When Sn substituting for Fe in ε-FeSi (space group P213) (3.12% Sn) is calculated with PBEsol, the cell spin magnetic moment is 2 μB and the maximum atom-resolved spin moment is 0.199 μB. When V substituting for Ga in rock-salt GaN (space group Fm-3m) (1 in 16) is calculated with r2SCAN, the cell spin magnetic moment is 1.987 μB and the maximum atom-resolved spin moment is 1.706 μB. When the neutral Sc vacancy (V_Sc) (site 1 of 2) in ordered YSc1.5In1.5N4 (space group Cmm2) (cell size N_atoms = 32) is calculated with PBEsol (remark: doubtful: the moment doesn't fit the electron count, so bands are partly filled on this k-mesh), the cell spin magnetic moment is 0.760 μB and the maximum atom-resolved spin moment is 0.181 μB. When a Ru-for-Zr substitution (Ru_Zr) in m-ZrO2 (6.25% Ru doping) is calculated with BLYP, the cell spin magnetic moment is 2 μB and the maximum atom-resolved spin moment is 1.405 μB.